## SD-Li2PNO2, (010) plane strained biaxially by +2%
DFT (r2SCAN) results
remark: doubtful
directional harmonic mean hole mass ⟨1/mh*⟩⁻¹: 6.822 m₀

## β-bismuth(I) iodide
r2SCAN+D3(BJ) results
directional harmonic mean hole mass ⟨1/mh*⟩⁻¹: 0.504 m₀

## AlBN2 (P-6m2)
rev-vdW-DF2 results
remark: doubtful
directional harmonic mean hole mass ⟨1/mh*⟩⁻¹: 1.889 m₀

## W3MoSe8 (Pmm2), at 3 GPa
DFT-PBEsol results
directional harmonic mean hole mass ⟨1/mh*⟩⁻¹: 0.755 m₀

## tetragonal Ba3HfTi2O9 (P4/mmm, No. 123), uniaxial strain ε = +2% along [001]
optB88-vdW results
directional harmonic mean hole mass ⟨1/mh*⟩⁻¹: 1.380 m₀

## tetragonal Ca2PbMnO6 (I4/m, No. 87)
DFT-PBE results
remark: doubtful
directional harmonic mean hole mass ⟨1/mh*⟩⁻¹: 2.098 m₀

## rhombohedral InAlO3 (R3c, No. 161), +1% biaxial strain in (11-20), no Poisson relaxation
BLYP+D3 results
remark: doubtful
directional harmonic mean hole mass ⟨1/mh*⟩⁻¹: 2.801 m₀

## trigonal ordered In0.25Ga0.75Te0.25Se0.75 (P3m1, No. 156), shear strain of +2.4% between the [1-100] and [11-20] directions
PBE+D3(BJ) results
remark: doubtful: the gap is so narrow that the bands may be inverted
directional harmonic mean hole mass ⟨1/mh*⟩⁻¹: 0.105 m₀

## monoclinic ZrSi5N8 (Pm, No. 6)
DFT-PBEsol results
directional harmonic mean hole mass ⟨1/mh*⟩⁻¹: 1.193 m₀

## orthorhombic Sn2ScTaO6 (Pmm2, No. 25)
DFT (LDA) results
directional harmonic mean hole mass ⟨1/mh*⟩⁻¹: 0.455 m₀

## monoclinic YSc2InN4 (Cm, No. 8), uniaxial strain ε = +1% along [100]
DFT-PBEsol results
directional harmonic mean hole mass ⟨1/mh*⟩⁻¹: 0.413 m₀
strain-induced change in total energy: 1.159 meV per atom
axial stress under uniaxial loading (tensile positive): 3.178 GPa

## CsPbCl2Br (P4/mmm), -2% uniaxial strain along [100]
revPBE results
directional harmonic mean hole mass ⟨1/mh*⟩⁻¹: 0.175 m₀

## rhombohedral ordered Rb0.5Li0.5Ta0.5Nb0.5O3 (R3m, No. 160)
DFT (LDA) results
directional harmonic mean hole mass ⟨1/mh*⟩⁻¹: 1.564 m₀

## tetragonal Ga4NP3 (P-4m2, No. 115), shear strain of +2.25% between the [100] and [001] directions
rev-vdW-DF2 results
directional harmonic mean hole mass ⟨1/mh*⟩⁻¹: 0.144 m₀

## monoclinic TaVO5 (P21/m, No. 11)
DFT-PBEsol results
directional harmonic mean hole mass ⟨1/mh*⟩⁻¹: 2.517 m₀

## orthorhombic ordered InSe0.5S0.5 (Pnma, No. 62)
rev-vdW-DF2 results
directional harmonic mean hole mass ⟨1/mh*⟩⁻¹: 0.160 m₀
configurational energy (Pm ordering taken as zero): 0.562 meV per atom

## 10H-ZnS (P63mc), -2% uniaxial strain along [1-100]
DFT-PBEsol results
directional harmonic mean hole mass ⟨1/mh*⟩⁻¹: 0.398 m₀
strain-induced change in total energy: 2.490 meV per atom
axial stress under uniaxial loading (tensile positive): -1.878 GPa
experimental value: unstrained ZnS (phase not stated): hole mass = 0.58 m_e (300 K, zincblende and wurtzite not distinguished)

## tetragonal ordered Hf0.25Zr0.5Ti0.25O2 (P-42m, No. 111)
DFT-PBE results
remark: doubtful
directional harmonic mean hole mass ⟨1/mh*⟩⁻¹: 2.321 m₀

## InGaP2 (Cm), at 2 GPa
DFT-PBEsol results
directional harmonic mean hole mass ⟨1/mh*⟩⁻¹: 0.183 m₀

## rhombohedral ordered MgSn0.5Ge0.5O3 (R3, No. 146)
DFT-PBE results
directional harmonic mean hole mass ⟨1/mh*⟩⁻¹: 1.911 m₀

## cubic lutetium disilicate (Fd-3m, No. 227), uniaxial strain ε = +1% along [110]
DFT-PBEsol results
remark: doubtful
directional harmonic mean hole mass ⟨1/mh*⟩⁻¹: 1.314 m₀

## anatase titania, (100) plane strained biaxially by -0.8%
DFT (r2SCAN) results
directional harmonic mean hole mass ⟨1/mh*⟩⁻¹: 1.455 m₀
strain-induced change in total energy: 1.625 meV per atom
mean in-plane stress σ∥ (positive = tensile): -2.682 GPa
experimental value: unstrained TiO2 (anatase, I41/amd): hole mass = 0.8 m_e (298 K)

## monoclinic TiSiN2O (P21, No. 4)
DFT-PBE results
remark: doubtful
directional harmonic mean hole mass ⟨1/mh*⟩⁻¹: 2.388 m₀

## rhombohedral LaSc2BiO6 (R3, No. 146)
r2SCAN+D3(BJ)-ATM results
directional harmonic mean hole mass ⟨1/mh*⟩⁻¹: 5.788 m₀
arithmetic mean of the Voigt and Reuss shear moduli: 68.49 GPa
modulus of elasticity (Hill average): 174.8 GPa
elastic constant C11: 266.9 GPa
elastic constant C12: 127.9 GPa